crystal	system	functional	remark	result
bare Ru(0001)	reaction Hf(NMe2)4 → C8H23HfN4* + H* (by C-H scission; Hf(NMe2)4 = tetrakis(dimethylamido)hafnium) at a full inhibitor layer of methoxytrimethylsilane (bound by SiMe3(OMe) → SiC4H11O* + ½ H2; 2.5 per nm²), less one molecule per cell,, 1.57 nm² cell	r2SCAN+rVV10	an unconfirmed saddle; the inhibitors move aside, over an unknown barrier	reacting C-H distance at the transition state 1.52 Å; reacting C-Ru distance at the transition state 2.26 Å; reacting H-Ru distance at the transition state 1.62 Å
bare Cu(111)	reaction CoCp2 → C10H9Co* + H* (by C-H scission; CoCp2 = bis(cyclopentadienyl)cobalt) at a full inhibitor layer of acetylacetone (enol) (bound by Hacac → C5H7O2* + ½ H2; 2.7 per nm²), less one molecule per cell,, 1.48 nm² cell	r2SCAN+rVV10	the inhibitors move aside, over an unknown barrier	reacting C-H distance at the transition state 1.64 Å; reacting H-Cu distance at the transition state 1.67 Å; reacting C-Cu distance at the transition state 1.99 Å
clean (110) surface of molybdenum	reaction Ru(tmm)(CO)3 → C7H5O3Ru* + H* (by C-H scission; Ru(tmm)(CO)3 = tricarbonyl(trimethylenemethane)ruthenium) at a full inhibitor layer of ethanol (bound by EtOH → C2H5O* + ½ H2; 5.9 per nm²), less one molecule per cell,, surface cell area 1.54 nm²	r2SCAN+rVV10	the inhibitors move aside, over an unknown barrier; the reference layer relaxed to a lower form	reacting C-H distance at the transition state 1.65 Å; reacting H-Mo distance at the transition state 1.76 Å; reacting C-Mo distance at the transition state 2.26 Å
clean (110) surface of tungsten	reaction Zr(NMe2)4 → C8H23N4Zr* + H* (by C-H scission; Zr(NMe2)4 = tetrakis(dimethylamido)zirconium) at a full inhibitor layer of aniline (bound by aniline → C6H6N* + ½ H2; 2.0 per nm²), surface cell area 1.48 nm²	r2SCAN+rVV10	-	reacting C-H distance at the transition state 1.53 Å; reacting H-W distance at the transition state 1.82 Å; reacting C-W distance at the transition state 2.60 Å
bare Pt(111)	reaction Hf(NMe2)4 → C8H23HfN4* + H* (by C-H scission; Hf(NMe2)4 = tetrakis(dimethylamido)hafnium) at a full inhibitor layer of trimethoxy(propyl)silane (bound by Si(nPr)(OMe)3 → SiC6H15O3* + ½ H2; 1.8 per nm²), less one molecule per cell,, 1.67 nm² cell	r2SCAN+rVV10	-	reacting C-H distance at the transition state 1.46 Å; reacting H-Pt distance at the transition state 2.15 Å; reacting C-Pt distance at the transition state 2.88 Å
clean (0001) surface of cobalt	reaction Ru(EtCp)2 → C14H17Ru* + H* (by C-H scission; Ru(EtCp)2 = bis(ethylcyclopentadienyl)ruthenium) at a full inhibitor layer of acetylacetone (enol) (bound by Hacac → C5H7O2* + ½ H2; 2.7 per nm²), surface cell area 1.47 nm²	r2SCAN+rVV10	the inhibitors move aside, over an unknown barrier	reacting C-H distance at the transition state 1.75 Å; reacting H-Co distance at the transition state 1.57 Å; reacting C-Co distance at the transition state 2.27 Å